* WMoS4 in P-6m2, +2% biaxial strain in the (0001) plane: GFN1-xTB (tight binding) (remark: doubtful: it relaxed to a cell whose proportions differ from the given one's by over 8%; without LO-TO splitting) highest-frequency Γ mode without LO–TO splitting 431 cm^-1